First-principles data

* quartz (SiO2) (P3221), magnesium dopant on a silicon site complexed with a tin dopant on a silicon site, total magnetic moment 1 μB for q = +1 and 0 μB for q = 0: DD-r2SCAN (remark: it has rearranged away from the named sites; the same atoms are lower as another defect) configuration-coordinate difference ΔQ between the q = +1 and q = 0 equilibrium geometries 4.52 amu^½ Å, maximum atomic displacement between charge states +1 and 0 0.55 Å
* beta-Si3N4, iridium interstitial defect, total magnetic moment 2 μB for q = +1 and 1 μB for q = 0: DD-r2SCAN configuration-coordinate difference ΔQ between the q = +1 and q = 0 equilibrium geometries 8.21 amu^½ Å, maximum atomic displacement between charge states +1 and 0 0.57 Å
* 4H-SiC (P63mc), interstitial Pt, net spin 1 μB at charge +1 and 0 μB at charge 0: DFT (r2SCAN) configuration-coordinate difference ΔQ between the q = +1 and q = 0 equilibrium geometries 1.74 amu^½ Å, maximum atomic displacement between charge states +1 and 0 0.14 Å
* interstitial H near the interface of Al2O3 on As-terminated In0.5Ga0.5As(001), 5.0 Å into the amorphous Al2O3 from interface 1, the upper As-terminated (001) face of In0.5Ga0.5As against Al2O3, bonded to 1 O at charge +1, bonded to 2 Al at charge -1: hybrid DFT (HSE06) (remark: one site in one model; one charge is only metastable; its depth differs with its charge; this method missed its lab check; includes rebonding) configuration-coordinate difference ΔQ between the +1 and -1 charge states 11.9 amu^½ Å
* diamond cubic Si (Fd-3m), S on Si's site next to interstitial C, net spin 1 μB at charge +1 and 0 μB at charge 0: DD-r2SCAN (remark: the same atoms are lower as another defect) configuration-coordinate difference ΔQ between the q = +1 and q = 0 equilibrium geometries 0.94 amu^½ Å, maximum atomic displacement between charge states +1 and 0 0.07 Å
* baddeleyite-type HfO2, tin dopant on a hafnium site complexed with an oxygen vacancy defect, on O bonded to 3 Hf at 2.08 Å on average, magnetization 0 μB per cell at charge +2 and 1 μB per cell at charge +1, not the lowest-energy form at charge +2: DFT (r2SCAN) (remark: one charge is never the lowest (negative U)) configuration-coordinate difference ΔQ between the q = +2 and q = +1 equilibrium geometries 3.81 amu^½ Å, maximum atomic displacement between charge states +2 and +1 0.26 Å
* monoclinic ZrO2 (P21/c), S on O's site, on the O site with 3 Zr neighbours at a mean 2.09 Å, net spin 1 μB at charge +1 and 0 μB at charge 0: DD-r2SCAN (remark: it has rearranged away from the named sites; one charge is never the lowest (negative U)) configuration-coordinate difference ΔQ between the q = +1 and q = 0 equilibrium geometries 2.80 amu^½ Å, maximum atomic displacement between charge states +1 and 0 0.36 Å
* InGaZnO4 (P2/m), Sn on In's site next to a vacancy of O, with its cations ordered, on the In site with 6 O neighbours at a mean 2.19 Å and the O site with 3 In + 1 Zn neighbours at a mean 2.12 Å, net spin 1 μB at charge +2 and 0 μB at charge +1: hybrid DFT (HSE06) (remark: one charge is never the lowest (negative U); the pair isn't bound at some charges) configuration-coordinate difference ΔQ between the q = +2 and q = +1 equilibrium geometries 4.17 amu^½ Å, maximum atomic displacement between charge states +2 and +1 0.29 Å